Task: estimate the DFT-HSE06 result for a P_{Li} center in LiNbO3-type LiTaO₃ (atoms exchanged with reservoirs of the pure elements) (remark: not checked against measurements).
Answer: defect formation enthalpy with the Fermi energy at midgap 0.49 eV

Task: estimate the RPBE//r2SCAN+rVV10 result for the reaction Ga* + Al(C2H5)3(g) → [1 Al in Ga's place]* + Ga(C2H5)3(g) at a top Ga atom (originally bonded to 3 O) on unmodified β-Ga₂O₃(010) surface (in-plane supercell area: 1.37 nm2) (remark: not checked against measurements; the surface is metastable, as it has a lower form).
Answer: conversion energy ΔE_conv -2.48 eV

Q: What does TASK give for an O vacancy with 2 N in place of 2 O beside it near the interface of Al2O3 on Si(001) (0.2 Å deep in a-Al₂O₃ from interface 1 (top (001) surface of Si)) (remark: one site in one model; includes a wider rearrangement of the stack; its rebonding leaves an atom further out short of a bond; the same calculation in HSE06 missed its lab check)?
A: The energy of the +1/-2 charge transition level above the valence-band maximum of silicon is 0.06 eV.

Task: estimate the harmonic transition-state theory on r2SCAN+rVV10//rev-vdW-DF2 result for the conversion of cyclo[C(CH₃)(SiCl)CHCHCHCH]* to cyclo[C(CH₃)(Si)CHCHCHCH]* plus Cl* on the (210)-oriented, Si-terminated HfSi slab (axes b < c < a) (remark: the same calculation in rev-vdW-DF2 missed its lab check on barriers).
Answer: log10 of the rate constant of the forward reaction in s⁻¹ at 200 °C 9.7, log10 of the rate constant of the forward reaction in s⁻¹ at 300 °C 10.2, log10 of the rate constant of the forward reaction in s⁻¹ at 400 °C 10.6 and log10 of the backward rate constant in site⁻¹ s⁻¹ at 300 °C and unit coverages 10.7

Q: What does r2SCAN+rVV10 give for a C atom (bonded to 2 C and F) of intact adsorbed hexafluorobutadiene on bare monoclinic HfO2(001) (coverage 0.95 per nm²) (remark: the surface is metastable, as it has a lower form; at best metastable, as a reacted form is lower; a bond of the surface opens)?
A: The minimum C–C bond length is 1.33 Å, the C-C bond length (max) is 1.45 Å, the bond distance R(C–F) is 1.43 Å and the vertical position with respect to the top non-H surface atom prior to adsorption is 1.8 Å.

Task: estimate the DFT-PBEsol result for the band of the rock of CH3 bonded to N (mixed with the antisymmetric N-C stretch of CH3 bonded to N; the 4th highest in wavenumber of 4 such; 4 modes per cell) at the reacting site after the step O-H* + SiMe2(NMe2)2 → O-SiMe(NMe2)2* + CH4 on alpha-cristobalite SiO₂ (101) surface carrying 4.9 × 10¹⁴ single silanols/cm² (slab model with a cell area of 1.6 nm²) (remark: not checked against measurements; the product may have lower forms).
Answer: IR intensity per cell from the dynamic dipole normal to the surface 7.8 km/mol

Task: estimate the HISS result for a Ni_{B} center in BN (F4̄3m) (spin-polarized, total moment 3 μB at charge state 0 and 2 μB at charge state -1) (remark: such values missed their lab check).
Answer: photon energy of vertical emission on electron capture at charge 0, if radiative 3.25 eV, E_abs for electron photoemission to the conduction band from q = -1 (vertical) 4.24 eV, vertical optical emission energy, defect to valence band, charge -1 before capture 2.41 eV and vertical optical ionization energy, hole to the valence band, initial charge state 0 3.40 eV

Q: What does r2SCAN+rVV10 give for an unsupported 8-cation-layer (101) slab cleaved from ferroelectric o-ZrO₂ (Pca21) (polar c axis, 1×2 supercell, 1 OH⁻ adsorbed on the positive surface and as many H⁺ on the negative surface per 74 Å² cell) (remark: not checked against measurements; the bare film is only metastable; sensitive to the arrangement of H)?
A: The ionisation potential shift relative to the clean slab (measured from the bulk valence band maximum, averaged over the two faces) is -0.28 eV.

Q: What does ωB97M-V//ωB97X-D3(BJ) give for the reactant complex of the gas-phase protolysis MoCp2Cl2 + HCl → MoCpCl3 + CpH (spin multiplicity 1) (remark: not checked against measurements)?
A: The enthalpy relative to the separated reactants at 298 K is -41.0 kJ mol⁻¹.

Q: What does r2SCAN on r2SCAN+rVV10 geometries give for the reaction Hf-O + H2 → Hf-H + H-O of one molecule with one Hf-O bond in amorphous phase of HfAl₂O₅ (lowest value found among bonds of this type) (remark: the same calculation in r2SCAN+rVV10 missed its lab check on reaction energies; a learned potential made the glass; the search is unsure in glasses with a metal; the attacked bond doesn't fully break)?
A: The energy of the product minus that of the free molecule plus the empty glass is 0.64 eV.

Q: What does DFT-PBEsol give for PtAl2 (Fm-3m) (fluorite-type structure, in hydrostatic tension) (remark: not checked against measurements; in r2SCAN an instability sets in before the peak)?
A: The ideal hydrostatic tensile strength (first maximum of the true stress) is 21.6 GPa and the average linear strain (engineering) at peak stress is 14 %.

Q: What does RPBE//rev-vdW-DF2 give for dissociation of adsorbed cyclo[C(CH₃)(SiI₃)CHCHCHCH] into adsorbed MeCp and adsorbed SiI₃ on Si-terminated ZrSi₂(021), with axes c < a < b (remark: the reactant is unbound in this method, so this means little)?
A: The forward activation barrier from the adsorbed reactant is 0.95 eV.

Task: estimate the r2SCAN+rVV10//rev-vdW-DF2 result for the reaction HCOOH* → HCO* + OH* on Rh(211) precovered with 1.7 (MeCp) per nm² (periodic surface cell of 1.78 square nanometres) (remark: the same calculation in rev-vdW-DF2 missed its lab check on clean surfaces' barriers; the layer rearranges into a lower form than its reference; the layer has a lower arrangement that the search missed; the slab's lower magnetic state isn't used).
Answer: transition-state energy relative to the separately adsorbed products 1.26 eV

Task: estimate the RPBE ΔSCF on r2SCAN+rVV10 geometries result for a surface Ir atom (bonded to 9 Ir, and to W of the adsorbate; 0.2 Å above the adsorbate-free surface's top heavy atom; one of 2 alike) beside the adsorbed product of the step WCl4* → WCl3* + Cl* (earlier: WCl5 dissociates at its bond to Cl) on bare Ir(111) (coverage 0.98 per nm²) (remark: its lab check passed, but had no case like this; the product may have lower forms).
Answer: Ir 4f7/2 BE (vs. E_F, one-point calibration to experiment) 60.66 eV and Ir 4f7/2 relative binding energy (substrate line set to zero) -0.14 eV

Q: What does ωB97M-V/SMD//B3LYP-D4 give for the aqueous cleavage of the Si-N bond of SiF3-N(SiH3)2 (a cluster model of silicon nitride) by HF2⁻ (6 further explicit waters, etchant at 1 mol/L, associative path) (remark: this method missed its lab check; no saddle was found, so a constrained structure stands in for it)?
A: The electronic energy change from the separated reactants to the first transition state (forming the Si-F bond) is -13.3 kJ mol⁻¹.

Q: What does HISS give for O_i in a-In-Ga-Zn-O (In:Ga:Zn = 2:1:3) (at a site where it rests at charge 0 as a peroxide ion, with O bonded to Zn at 1.98 Å, Zn at 2.06 Å, Zn at 2.07 Å, and O bonded to Zn at 1.92 Å, In at 2.20 Å) (remark: a learned potential made the glass; not checked against measurements, and a related check on crystals missed; one site in one model)?
A: The (0/2-) defect level below the bottom of the conduction band is 1.16 eV and the (0/2-) defect level above the top of the valence band is 1.99 eV.